orthorhombic Pd8AuBi2 (Imm2, #44) was studied in r2SCAN, where its reflectance (450 nm) equals 54 %, its reflectance (550 nm) equals 59 %, its reflectance (633 nm) equals 62 % and its reflectance (650 nm) equals 62 %. tetragonal TmRh2Ge2 (I4/mmm, #139) was studied in r2SCAN, where its reflectance (450 nm) equals 44 %, its reflectance (550 nm) equals 51 %, its reflectance (633 nm) equals 54 % and its reflectance (650 nm) equals 55 %.